DFT results

two-atom system of uncharged Kr and Tl in free space, lowest electronic state found, unrestricted calculation / scalar-relativistic r²SCAN / twice the total spin projection (2S_z) at 1.4 Å: 1 / twice the total spin projection (2S_z) at 1.5 Å: 1 / twice the total spin projection (2S_z) at 1.6 Å: 1 / twice the total spin projection (2S_z) at 1.8 Å: 1 / twice the total spin projection (2S_z) at 2 Å: 1 / twice the total spin projection (2S_z) at 2.2 Å: 1
ZnF2(110) with one added ZnF2 unit, reaction Zn* + 2 F* + Al(CH3)3(g) → ZnF(CH3)(g) + AlF(CH3)2(g) at the added Zn atom (originally bonded to 5 F), 1.65 nm² cell / rev-vdW-DF2//r²SCAN+rVV10 (remark: r2SCAN+rVV10 missed its lab check on which materials etch) / overall ΔE per removed atom: 0.23 eV
single Ru adatom on the Ta(110) surface alloy with 25 at.% Sn in the outermost layer / r²SCAN+rVV10 (remark: the added element's arrangement is assumed) / ΔE for adatom–surface atom exchange: -1.100 eV
SiO₂/Si₀.₅Ge₀.₅(001) interface with the Si₀.₅Ge₀.₅ strained to Si, Si dangling bond (backed by two Si and one Ge, a model of the Pb1 centre) near the interface, at a depth of 1.0 Å in the Si₀.₅Ge₀.₅ from interface 1 / DFT (r2SCAN) (remark: one site in one model; shallow levels aren't counted) / equilibrium trap charge state with the Fermi level at E_v of Si₀.₅Ge₀.₅: 0.00 e / thermodynamically stable charge state at E_F = E_CBM in Si₀.₅Ge₀.₅: -1 e